amorphous InGaZnO4, O atom (bonded to 2 In, 1 Ga and 1 Zn; 2.86 Å from the defect) at interstitial H (charge +1; as a hydroxyl; nearest metals In at 2.5 Å, In at 2.7 Å, Ga at 2.7 Å, Ga at 2.9 Å and In at 3.1 Å); r2SCAN (remark: such values missed their lab check; a learned potential made the glass); ¹⁷O quadrupole coupling constant (C_Q): 2.54 MHz; EFG tensor asymmetry: 0.49